compound, symmetry, theory, formation energy [eV/atom]
BaSn, Cmcm, MACE-MPA-0 (machine-learned potential), -0.71